DFT results

- V2MoPd (P4/mmm), (1 1 0) facet, slab thickness = 4.3 Å: r²SCAN+SOC density of electronic states g(E) within roughly 0.2 eV on either side of the Fermi level 1.078 states/eV per atom
- PdAu2Sn6 (C2/m), (1 0 0) facet, slab thickness = 15.1 Å: HSE06 density of electronic states g(E) within roughly 0.2 eV on either side of the Fermi level 0.396 states/eV per atom
- V2W7 (P-3m1), (10-10) facet, slab thickness = 15.2 Å: HSE06 density of electronic states g(E) within roughly 0.2 eV on either side of the Fermi level 0.406 states/eV per atom
- IrO2 (P42/mnm), (101) surface, 7.7 Å film: PBEsol density of electronic states g(E) within roughly 0.2 eV on either side of the Fermi level 0.581 states/eV per atom
- AgGa2Al3 (C2/m), (0 1 0) facet, slab thickness = 8.7 Å: LDA (remark: doubtful) density of electronic states g(E) within roughly 0.2 eV on either side of the Fermi level 0.344 states/eV per atom
- Pt2Cu3 (P42/m), (1 1 0) facet, slab thickness = 8.2 Å: PBEsol density of electronic states g(E) within roughly 0.2 eV on either side of the Fermi level 0.632 states/eV per atom
- YPt2Ge (Pnma), (1 1 0) facet, slab thickness = 7.6 Å: HISS density of electronic states g(E) within roughly 0.2 eV on either side of the Fermi level 0.323 states/eV per atom
- SrNi2In2, (001)-oriented film, thickness t ≈ 10 Å (ordered-cell indices), Sn substitution at the outermost In sites: r2SCAN (remark: doubtful) density of electronic states g(E) within roughly 0.2 eV on either side of the Fermi level 0.662 states/eV per atom
- Cu2NiO3 (Pmmn), (1 0 0) facet, slab thickness = 7.9 Å: PBEsol (remark: not the ground state; doubtful) density of electronic states g(E) within roughly 0.2 eV on either side of the Fermi level 0.512 states/eV per atom, near-EF spin polarization 5.80 %, maximum local spin moment 1.064 μB
- Zr4SnC2Sb (P-6m2): OFR2 density of electronic states g(E) within roughly 0.2 eV on either side of the Fermi level 0.507 states/eV per atom
- HfNiP (Pnma), (0 1 0) facet, slab thickness = 7.3 Å: TM density of electronic states g(E) within roughly 0.2 eV on either side of the Fermi level 0.835 states/eV per atom
- VMoN2 (P-6m2), (11-20) facet, slab thickness = 7.0 Å: r2SCAN density of electronic states g(E) within roughly 0.2 eV on either side of the Fermi level 0.531 states/eV per atom
- WPt2Ni (I4/mmm), (1 0 0) facet, slab thickness = 5.7 Å: r2SCAN density of electronic states g(E) within roughly 0.2 eV on either side of the Fermi level 1.101 states/eV per atom
- V3S2 (I4/mmm): r²SCAN+rVV10 density of electronic states g(E) within roughly 0.2 eV on either side of the Fermi level 0.667 states/eV per atom
- Gd2Au2Sn (P4/mbm), (1 0 0) facet, slab thickness = 3.9 Å: HSE03 (remark: doubtful) density of electronic states g(E) within roughly 0.2 eV on either side of the Fermi level 0.550 states/eV per atom
- ordered W0.5Mo0.5Si (P4mm), (1 1 0) facet, slab thickness = 6.7 Å: optB86b-vdW (remark: doubtful) density of electronic states g(E) within roughly 0.2 eV on either side of the Fermi level 0.591 states/eV per atom
- CoAg (P-3m1): r²SCAN+rVV10 density of electronic states g(E) within roughly 0.2 eV on either side of the Fermi level 0.526 states/eV per atom, avg. Fermi velocity vF 5.171 10⁵ m/s, near-EF spin polarization -48.77 %, maximum local spin moment 2.029 μB
- Ir2MnTe6 (C2/m), (0 1 0) facet, slab thickness = 5.9 Å: PBEsol density of electronic states g(E) within roughly 0.2 eV on either side of the Fermi level 0.547 states/eV per atom, near-EF spin polarization -10.30 %, maximum local spin moment 3.462 μB
- Fe2Pd6Ag, (001)-oriented film, thickness t ≈ 8 Å (ordered-cell indices), Ni substitution at the outermost Fe sites: HSE12s density of electronic states g(E) within roughly 0.2 eV on either side of the Fermi level 0.317 states/eV per atom, near-EF spin polarization -23.13 %, maximum local spin moment 1.751 μB
- Pt3Au2Cu4 (C2/m): r2SCAN density of electronic states g(E) within roughly 0.2 eV on either side of the Fermi level 0.373 states/eV per atom
- TiRh8 (I4/mmm): r²SCAN+SOC density of electronic states g(E) within roughly 0.2 eV on either side of the Fermi level 1.170 states/eV per atom
- V3Ru (Cmcm), (0 0 1) facet, slab thickness = 10.4 Å: r2SCAN density of electronic states g(E) within roughly 0.2 eV on either side of the Fermi level 0.903 states/eV per atom
- MoMnFeAl (F-43m), (1 1 0) facet, slab thickness = 4.1 Å: rev-vdW-DF2 density of electronic states g(E) within roughly 0.2 eV on either side of the Fermi level 1.249 states/eV per atom, near-EF spin polarization -15.61 %, maximum local spin moment 2.143 μB
- SrMg2Ag, (001) film, about 13 Å thick, with Zn for the outermost Mg: r2SCAN (remark: doubtful) density of electronic states g(E) within roughly 0.2 eV on either side of the Fermi level 0.514 states/eV per atom